Computed values

Na2N2O3·H2O (Pbcm) by r2SCAN meta-GGA → mh* (∥ c) 2.1 m₀, b-axis hole mass mh,b 8.6 m₀, hole effective mass along the a axis 24 m₀